First-principles data

## diamond cubic Si in Fd-3m, Pd on Si's site, charge +1, spin 1/2, about C3v symmetry, nucleus: Si with 4 Si at 2.34 to 2.35 Å, 2.34 Å from the atom with the most spin, mean of 3 alike
HSE06 results
net unpaired spin inside the atomic Voronoi polyhedron: 0.019 electrons
atomic p spin population ρp (PAW sphere): 0.001 electrons
integrated d spin density inside the atomic PAW sphere: 0.004 electrons